Computed values

Compound & System & Functional & Remark & Result \\
\hline
amorphous form of InGaZnO4 & Ga atom (bonded to 4 O; 3.89 Å from the defect) at an O vacancy (charge 0; the missing O was bonded to 2 In and 1 Ga; nearest metals In at 1.9 Å, In at 1.9 Å, Ga at 3.0 Å, In at 3.1 Å and Ga at 3.5 Å) & DFT-r2SCAN & not checked against measurements; a learned potential made the glass; with the core hole its sign may differ & Ga 1s BE shift (initial state only) vs. mean Ga BE of the defect-free film -0.18 eV; Ga 1s binding energy shift without final-state effects, relative to the same atom in the absence of the defect -0.04 eV \\
amorphous In-Ga-Zn oxide (In:Ga:Zn = 1:2:1) & Ga atom (bonded to 4 O; 2.86 Å from the defect) at an O vacancy (charge 0; the missing O was bonded to 1 In and 2 Ga; nearest metals Ga at 1.4 Å, In at 1.7 Å, Ga at 2.9 Å, Zn at 3.3 Å and Ga at 3.4 Å) & DFT-r2SCAN & not checked against measurements; a learned potential made the glass; with the core hole its sign may differ & Ga 1s BE shift (initial state only) vs. mean Ga BE of the defect-free film -0.01 eV; Ga 1s binding energy shift without final-state effects, relative to the same atom in the absence of the defect 0.41 eV \\
amorphous form of Ga2O3 & Ga atom (neighbours O at 1.85, 1.85, 1.87 and 1.87 Å; nearest metal Ga at 2.89 Å), defect-free quenched configuration #1 & DFT-r2SCAN & not checked against measurements; a learned potential made the glass & Ga 1s BE shift (initial state only) vs. mean Ga BE of the defect-free film 0.28 eV \\
amorphous In-Ga-Zn oxide (In:Ga:Zn = 4:2:3) & Ga atom (neighbours O at 1.84, 1.85, 1.90 and 1.90 Å; nearest metal In at 3.07 Å), defect-free, quenched sample 3 & DFT-r2SCAN & not checked against measurements; a learned potential made the glass & Ga 1s BE shift (initial state only) vs. mean Ga BE of the defect-free film -0.03 eV \\
In-Ga-O in the amorphous phase (In:Ga at. ratio 1:5) & Ga atom (bonded to 5 O; 3.51 Å from the defect) at an O vacancy holding one H (charge -1; as H on metal; the missing O was bonded to 1 In and 3 Ga; nearest metals Ga at 1.5 Å, Ga at 2.1 Å, Ga at 2.1 Å, In at 2.3 Å and In at 3.5 Å) & DFT-r2SCAN & not checked against measurements; a learned potential made the glass; metals trap two of the electrons, and in HSE06 such forms are almost never as stable as charge +1; without the cell's charged background, about 0.2 eV higher per unit of positive charge; with the core hole its sign may differ & Ga 1s BE shift (initial state only) vs. mean Ga BE of the defect-free film 0.01 eV; Ga 1s binding energy shift without final-state effects, relative to the same atom in the absence of the defect -0.12 eV \\
amorphous indium gallium zinc oxide with an atomic ratio of In:Ga:Zn = 1:3:2 & Ga atom (bonded to 4 O; 2.54 Å from the defect) at interstitial H (charge -1; as a hydroxyl; nearest metals Zn at 2.2 Å, Ga at 2.5 Å, Ga at 2.7 Å, In at 2.8 Å and Ga at 3.0 Å) & DFT-r2SCAN & not checked against measurements; a learned potential made the glass; it may ionize in a larger cell; metals trap two of the electrons, and in HSE06 such forms are almost never as stable as charge +1; includes a lasting rearrangement of the glass; without the cell's charged background, about 0.2 eV higher per unit of positive charge; with the core hole its sign may differ & Ga 1s BE shift (initial state only) vs. mean Ga BE of the defect-free film -0.23 eV; Ga 1s binding energy shift without final-state effects, relative to the same atom in the absence of the defect -0.07 eV \\
amorphous indium gallium zinc oxide with an atomic ratio of In:Ga:Zn = 2:3:1 & Ga atom (neighbours O at 1.79, 1.82, 1.88 and 1.96 Å; nearest metal In at 2.93 Å; 3.06 Å from the defect) at an O vacancy (charge +2; the missing O was bonded to 1 In, 1 Ga and 1 Zn; nearest metals In at 2.8 Å, Zn at 2.9 Å, Ga at 3.1 Å, In at 3.3 Å and Ga at 3.5 Å) & DFT-r2SCAN & not checked against measurements; a learned potential made the glass; includes a lasting rearrangement of the glass; without the cell's charged background, about 0.2 eV higher per unit of positive charge; with the core hole its sign may differ & Ga 1s BE shift (initial state only) vs. mean Ga BE of the defect-free film 0.42 eV; Ga 1s binding energy shift without final-state effects, relative to the same atom in the absence of the defect 0.55 eV \\
In-Ga-O in the amorphous phase (In:Ga at. ratio 3:1) & Ga atom (bonded to 5 O; 3.51 Å from the defect) at interstitial H (charge -1; as a hydroxyl; nearest metals In at 2.6 Å, Ga at 2.6 Å, In at 2.8 Å, In at 2.8 Å and In at 3.1 Å) & DFT-r2SCAN & not checked against measurements; a learned potential made the glass; it may ionize in a larger cell; metals trap two of the electrons, and in HSE06 such forms are almost never as stable as charge +1; includes a lasting rearrangement of the glass; without the cell's charged background, about 0.2 eV higher per unit of positive charge; with the core hole its sign may differ & Ga 1s BE shift (initial state only) vs. mean Ga BE of the defect-free film -0.05 eV; Ga 1s binding energy shift without final-state effects, relative to the same atom in the absence of the defect 0.27 eV \\